First-principles data

Calculations on NbWMoSi6 (I4mm) with PBE yield a density of electronic states g(E) within roughly 0.2 eV on either side of the Fermi level of 0.221 states/eV per atom.